First-principles data

## am-InGaZnO4, O atom (bonded to 1 In, 1 Ga and 1 Zn; 2.96 Å from the defect) at interstitial H (charge -1; as a hydroxyl; nearest metals Zn at 2.1 Å, Ga at 2.4 Å, In at 2.5 Å, Zn at 2.6 Å and Zn at 2.7 Å)
LAK on r²SCAN geometries results
remark: such values missed their lab check; a learned potential made the glass; metals trap two of the electrons, and in HSE06 such forms are almost never as stable as charge +1; includes a lasting rearrangement of the glass
¹⁷O quadrupolar coupling constant C_Q: 5.63 MHz